Calculated properties

When the reaction N(CH3)2* + CH3OH* → HN(CH3)2* + CH3O* on Mo(321) is calculated with optB88-vdW//rev-vdW-DF2 (remark: the same calculation in rev-vdW-DF2 missed its lab check), the reaction barrier referenced to the separately adsorbed reactants is 0.47 eV. We ran optB88-vdW//rev-vdW-DF2 on CH3NCCH* + O* -> CH2NCCH* + OH* on Ru (10-11) (remark: the same calculation in rev-vdW-DF2 missed its lab check) and found that its reaction barrier referenced to the separately adsorbed reactants is 1.62 eV.